{"compound": "acetylacetone (enol) adsorbed on bare IrO2(110)", "system": "coverage 0.83 per nm², intact", "method": "r²SCAN+rVV10", "remark": "the thin slab distorts; at best metastable, as a reacted form is lower in r2SCAN+rVV10", "shortest C-Ir bond length between adsorbate and surface [Å]": 2.08, "shortest O-Ir bond length between adsorbate and surface [Å]": 2.05, "shortest C-O bond length between adsorbate and surface [Å]": 1.46, "shortest H-bond length, O-H···O, measured from the adsorbate's H to the acceptor O [Å]": 1.77}
{"compound": "CH3CH2CH2CH on Ir(100)", "method": "rev-vdW-DF2", "minimum adsorbate–surface C–Ir distance [Å]": 2.09, "length of the longest C-C bond within the adsorbed species [Å]": 1.54}